TiI4 on unpassivated, bare W(110), non-dissociative adsorption, θ = 0.88 nm⁻² by rev-vdW-DF2 (remark: partly dissociated, with a bond stretched by over 18%; at best metastable, as a reacted form is lower in r2SCAN+rVV10) => d_min(Ti_ads-W_surf) 2.57 angstrom